DFT results

PtPS4 [P-1]
functional: r²SCAN+rVV10
N_5d(EF) of Pt in states/(eV·Pt atom): 1.04
N_3p(EF) of P in states/(eV·P atom): 0.041
N_3p(EF) of S in states/(eV·S atom): 0.60

LuPtGa [#62]
functional: DFT-r2SCAN
real part of the dielectric constant at a wavelength of 633 nm: -1.5
imaginary part of the dielectric constant at a wavelength of 633 nm: 11

AgBi2SbO6 [#146]
functional: DFT-r2SCAN
electron density-of-states effective mass: 5.4 mₑ
effective density of states in the conduction band at 300 K: 3.1e+20 cm^-3
CB1–CB2 separation: 0.57 eV
mh: 4.5 mₑ
effective hole mass for density of states calculations: 17 mₑ
valence band effective density of states Nv at 300 K: 1.8e+21 cm^-3

Ca3In2(SeO3)6 [#167]
functional: DFT-r2SCAN
VB1–VB2 splitting: 0.00 eV

TiVBr6 [P-31m]
functional: r²SCAN+U+rVV10
calculated electronic band gap: 0.97 eV

Sr2YbRuO6 [P21/c]
functional: r²SCAN shifted to the HSE06 gap
n∞: 2.23
ε∞: 4.95
real part of the complex refractive index at 589 nm: 2.36
optical anisotropy Δn in the long-wavelength limit: 0.018
Δn(589 nm): 0.029
optical absorption edge at 1 μm⁻¹ (direct transitions only): 2.75 eV

Fe2RhPt8 [#12]
functional: DFT-r2SCAN
minimum Fe–Pt interatomic distance: 2.67 Å
minimum Rh–Pt interatomic distance: 2.74 Å

BeF2 [P6222]
functional: DFT-r2SCAN
Vzz at the Be nucleus: 0.044 ×10²¹ V/m²
EFG asymmetry parameter η at the Be site: 0.66
Be quadrupolar coupling constant CQ (absolute value): 0.056 MHz
highest pure quadrupole resonance frequency of beryllium: 0.030 MHz
Vzz at the F nucleus: 10.9 ×10²¹ V/m²
EFG asymmetry parameter η at the F site: 0.06

Rb2PbO2 [P-1]
functional: DFT-HSE06
calculated electronic band gap: 2.70 eV

Fe2IrSi [#71]
functional: DFT-r2SCAN
ωp: 5.31 eV
vF,rms: 5.64 ×10⁵ m/s
ρ0λ product: 11.0 ×10⁻¹⁶ Ω m²
smallest intraband plasma frequency: 4.30 eV
maximum plasma frequency: 6.20 eV
resistivity–mean free path product along the best axis: 8.06 ×10⁻¹⁶ Ω m²

Ba4SbSe2 [#141]
functional: r²SCAN+rVV10
N_5d(EF) of Ba in states/(eV·Ba atom): 0.53
N_5s(EF) of Sb in states/(eV·Sb atom): 0.003
N_5p(EF) of Sb in states/(eV·Sb atom): 0.025
N_4p(EF) of Se in states/(eV·Se atom): 0.022

SnVSbO6 [P-31c]
functional: r²SCAN+U
in-plane electron effective mass m*ab: 0.33 mₑ
electron effective mass along the c axis: 0.37 mₑ

Ti3Nb [Pmmn]
functional: DFT-r2SCAN
mean atoms-in-molecules (AIM) charge on Ti: 0.53 e
mean atoms-in-molecules (AIM) charge on Nb: -1.59 e

Hg2Te2Cl [#2]
functional: r²SCAN+rVV10
distance to the convex hull: 62 meV per atom
E_coh per atom: 1.92 eV per atom
mass per unit volume: 7.15 g/cm^3
ΔHf (incl. SOC): -0.359 eV per atom

Sr2NiIrGa4 [#38]
functional: DFT-r2SCAN
real part of the dielectric constant at a wavelength of 633 nm: -7.3
imaginary part of the dielectric constant at a wavelength of 633 nm: 11

Ba2Pd5Sb4 [#69]
functional: r²SCAN+rVV10
σ_abs/V for a small spherical nanoparticle in water at λ = 400–700 nm: 21 μm²/μm³
σ_abs/V for a small spherical nanoparticle in water at λ = 700–1350 nm: 7.9 μm²/μm³